Formula, System, Functional, Remark, Result
"SiO2(101) (α-cristobalite, 4.9 single silanols/nm²)", "reaction O-SiHCl(OH)* + H2O → O-SiH(OH)2* + HCl (co-reactant's ligand exchange; following O-H* + SiHCl3 → O-SiHCl2* + HCl and then O-SiHCl2* + H2O → O-SiHCl(OH)* + HCl; the grafted Si is bonded to one O of the surface), simulation cell of area 1.63 nm²", transition-state theory on rev-vdW-DF2//r2SCAN+rVV10, r2SCAN+rVV10 missed its lab check on barriers; a higher saddle may lie on the way, log_10 k(300 °C) for barrier crossing by the adsorbed reactant (k in s⁻¹) 2.6; log_10 k(400 °C) for barrier crossing by the adsorbed reactant (k in s⁻¹) 3.9
"NH2/H-terminated Si(100)-(2×1) (one of each per dimer, all NH2 on one side of the row)", "etch step (*Si)2(*SiH)Si(NH2) + HBr(g) → (*Si)2(*SiH)SiBr + NH3(g) (HBr replacing NH2), in-plane cell area of 1.18 nm²", transition-state theory on HSE06-D3(BJ)//r2SCAN+rVV10 with a ωB97M-V cluster correction, r2SCAN+rVV10 missed its lab check on barriers; a higher saddle may lie on the way; a lower path may exist; the saddle covers only a later part of the step, "log10 of the forward rate constant (s⁻¹) at 25 °C, starting from the adsorbed reactant 5.8; log10 of the forward rate constant (s⁻¹) at 250 °C, starting from the adsorbed reactant 9.2; log10 of the forward rate constant (s⁻¹) at 600 °C, starting from the adsorbed reactant 11.1"
otherwise bare GaSb(110), "reaction CH3* + H* → CH4(g) (recombinative desorption) at two bonded surface atoms (Ga-CH3 and Sb-H), surface supercell of 1.58 nm²", transition-state theory on r2SCAN+rVV10, this method missed its lab check on barriers, log10 k (k in s⁻¹) at 400 °C 3.1; log10 k (k in s⁻¹) at 550 °C 4.9; log10 k (k in s⁻¹) at 700 °C 6.1
β-Si3N4(0001) surface with 6.0 NH2/nm² and 6.0 NH/nm², "reaction N-SiH2Cl* + NH3 + NH3 → N-SiH2(NH2)* + NH3·HCl (co-reactant's ligand exchange; following N-H* + SiH2Cl2 → N-SiH2Cl* + HCl; the grafted Si is bonded to one NH of the surface), surface supercell of 1.50 nm²", transition-state theory on ωB97M-V//r2SCAN+rVV10 with a CCSD(T) cluster correction, r2SCAN+rVV10 missed its lab check on barriers; the products lie above the transition state; this method's largest rise lies between other states, "base-10 logarithm of the rate constant (s⁻¹) at 100 °C, with the adsorbed state as the initial state 7.1; base-10 logarithm of the rate constant (s⁻¹) at 200 °C, with the adsorbed state as the initial state 8.2; base-10 logarithm of the rate constant (s⁻¹) at 300 °C, with the adsorbed state as the initial state 8.9; base-10 logarithm of the rate constant (s⁻¹) at 400 °C, with the adsorbed state as the initial state 9.3"
clean GaAs(110), "reaction Ga(CH3)3(g) → Ga(CH3)2* + CH3* (dissociative adsorption; Ga(CH3)2 goes to the Bi atom and CH3 to the Ga atom) at two bonded surface atoms (bare Ga and bare Bi), 1.35 nm² cell", transition-state theory on rev-vdW-DF2//r2SCAN+rVV10, r2SCAN+rVV10 missed its lab check on barriers; a barrierless path may exist; this method's largest rise lies between other states, "base-10 logarithm of the rate constant (s⁻¹) at 400 °C, with the adsorbed state as the initial state 11.5; base-10 logarithm of the rate constant (s⁻¹) at 550 °C, with the adsorbed state as the initial state 11.7; base-10 logarithm of the rate constant (s⁻¹) at 700 °C, with the adsorbed state as the initial state 11.9"
"hydroxylated monoclinic HfO2(001), with 7.6 bridging OH per nm²", "reaction O-H* + O-Ti(OiPr)3* → (O)2Ti(OiPr)2* + iPrOH (later ligand exchange; following O-H* + Ti(OiPr)4 → O-Ti(OiPr)3* + iPrOH; the grafted Ti is bonded to two O and one OH of the surface), 1.06 nm² cell", transition-state theory on HSE06-D3(BJ)//r2SCAN+rVV10, r2SCAN+rVV10 missed its lab check on barriers; the products lie above the transition state; this method's largest rise lies between other states, "log₁₀ k at 100 °C (barrier crossing, k in s⁻¹) 5.7; log₁₀ k at 200 °C (barrier crossing, k in s⁻¹) 7.2; log₁₀ k at 300 °C (barrier crossing, k in s⁻¹) 8.3; log₁₀ k at 400 °C (barrier crossing, k in s⁻¹) 9.0"
"θ-TaN(0001), with a full layer of NH in the places of the next N", "reaction N-H* + Ta(NtBu)(NEtMe)3 → N-Ta(NtBu)(NEtMe)2* + HNEtMe (first ligand exchange), surface supercell of 0.89 nm²", transition-state theory on r2SCAN+rVV10, this method missed its lab check on barriers; a higher saddle may lie on the way; crowded by its periodic images; its electronic state is in doubt, "base-10 logarithm of the rate constant (s⁻¹) at 100 °C, with the adsorbed state as the initial state -1.1; base-10 logarithm of the rate constant (s⁻¹) at 200 °C, with the adsorbed state as the initial state 1.9; base-10 logarithm of the rate constant (s⁻¹) at 300 °C, with the adsorbed state as the initial state 3.9; base-10 logarithm of the rate constant (s⁻¹) at 400 °C, with the adsorbed state as the initial state 5.3"
"amorphous Si2N2O with 1.7 NH2, 3.4 OH and 3.4 NH per nm²", "etch step (*O)Si(OH)3 + H2O(g) + H2O(g) → *OH + H2O(g) + Si(OH)4(g) (H2O breaking the last Si-O back bond, with a second H2O as the proton's relay; once the site has reacted with 2 H2O), at the Si that starts bonded to O at 1.62, O at 1.62, O at 1.63 and O at 1.63 Å, whose 1.62 Å bond breaks, 1.18 nm² cell", transition-state theory on r2SCAN+rVV10, "this method missed its lab check on barriers; a higher saddle may lie on the way; its edge-sharing tetrahedra may be unusually reactive; one patch of a glass that a learned potential made; one site of one small amorphous model; the products lie above the transition state; the surface is metastable, as it has a lower form", "log10 of the forward rate constant (s⁻¹) at 25 °C, starting from the adsorbed reactant -4.8; log10 of the forward rate constant (s⁻¹) at 250 °C, starting from the adsorbed reactant 1.7; log10 of the forward rate constant (s⁻¹) at 600 °C, starting from the adsorbed reactant 5.1"